First-principles data

* CuAu-I Al₀.₅In₀.₅As: LDA elastic-constant Debye temperature TD 302.0 K
* Al₂PtCo [Pmc2₁], (010) surface, 15.5 Å film: PBEsol average distance from each atom to its closest neighbor 2.425 Å, film thickness measured between the outermost atomic centers 14.22 Å, closest atom–atom distance 2.352 Å
* HfZrO4 [P21/m], neutral Zr-on-Hf antisite, 24-atom cell: HSE06@PBE calculated widest band gap in the vicinity of the Fermi level 6.216 eV, calculated energy gap between occupied and unoccupied states 6.216 eV
* ordered AlAs₀.₇₅Sb₀.₂₅ [Cm]: LDA calculated minimum vertical band gap 1.014 eV
* ordered CsBr₀.₅Cl₀.₅ [P4/mmm]: revPBE conduction-band effective mass 0.33 m_e
* ordered In₀.₅Ga₀.₅N [R3m], N-site O (next to 1 Ga and 3 In), 1 in 14: PBE substitution energy E_sub -2.28 eV
* In3Al3As5Sb [Cm], neutral Sb-on-In antisite (site 2 of 3), 36-atom cell, from the pure elements: PBE (remark: doubtful) formation energy 1.44 eV
* ZrNa₄CO₆ [C2], (100) surface, 9.3 Å film: PBE average distance from each atom to its closest neighbor 1.825 Å, film thickness measured between the outermost atomic centers 7.697 Å, closest atom–atom distance 1.291 Å